First-principles data

[r2SCAN] fluorine interstitial at the coincident-site interface joining IrAl(110) to the Ta-terminated WC-type TaN(0001) face, A = 1.14 nm² per solute, coincidence lattice of 9:16 surface meshes, azimuthal rotation 5.9°, TaN strained by -0.4% and -4.2% (remark: not checked against measurements; an idealized interface, with no sites tried inside the TaN): segregation energy from an interstitial site in bulk IrAl (negative if bound) (most stable site) = -2.90 eV